Computed values

germanium dangling bond with two Si back-bonds and one Ge back-bond near the SiO2/Si0.5Ge0.5(001) interface, Si0.5Ge0.5 relaxed, distance from interface 2 into the Si0.5Ge0.5: 0.5 Å by HISS (remark: one site in one model; one charge is only metastable; the same calculation in HSE06 failed its lab check on Si and SiC) => (+1/0) charge transition level above the VBM of Si0.5Ge0.5 -0.38 eV
SiCl3N(CH3)2 adsorbate on the Ni/Si-terminated NiSi(111) facet by detailed balance with unit sticking on r2SCAN+rVV10//rev-vdW-DF2 (remark: the same calculation in rev-vdW-DF2 missed its lab check on binding energies) => log10 of the desorption rate constant in s⁻¹ at 200 °C 10.1, log10 of the desorption rate constant in s⁻¹ at 300 °C 11.5, log10 of the desorption rate constant in s⁻¹ at 400 °C 12.5